## InGa3Se4 (space group P63mc)
DFT-r2SCAN results
net magnetization: 0.00 μB/atom